According to r2SCAN+rVV10 with HSE06 band edges, LaRhO<sub>3</sub>(001) on top of SnO<sub>2</sub>(100) has a valence offset (film less substrate) of 1.49 eV and a conduction offset (film less substrate) of 0.782 eV.